Computed values

Task: estimate the rev-vdW-DF2 result for Ba$_{3}$Sr$_{5}$Mg (No. 44) (remark: doubtful: it includes the strain energy of another functional's geometry).
Answer: enthalpy of formation 0.03 eV/atom

Q: What does optB86b-vdW give for W$_{2}$TiSiC$_{4}$ (No. 156) (remark: doubtful: it includes the strain energy of another functional's geometry)?
A: The enthalpy of formation is 0.20 eV/atom.

Task: estimate the rev-vdW-DF2 result for AuAgB2O4 (C2, #5).
Answer: enthalpy of formation -1.51 eV/atom

Task: estimate the PET-MAD-S 1.6 (machine-learned potential) result for a 2D sheet of Pt$_{3}$TaTeSe$_{7}$ (No. 6) (1 layer thick) (remark: doubtful: it includes the strain energy of another functional's geometry).
Answer: enthalpy of formation -0.52 eV/atom

Task: estimate the MS0 result for CdHg4SSe4 (Imm2) (remark: doubtful: it includes the strain energy of another functional's geometry).
Answer: enthalpy of formation -0.28 eV/atom

Q: What does DFT (LDA) give for W3Se5S (Cm) (remark: doubtful: it includes the strain energy of another functional's geometry)?
A: The enthalpy of formation is -0.66 eV/atom.

Q: What does hybrid DFT (HSE06) give for Zr2WTiTe8 (C2/m) (remark: doubtful: it includes the strain energy of another functional's geometry)?
A: The enthalpy of formation is -0.66 eV/atom.

Task: estimate the r2SCAN+SOC result for Ir$_{2}$Si (No. 62) (remark: doubtful: it includes the strain energy of another functional's geometry).
Answer: enthalpy of formation -0.46 eV/atom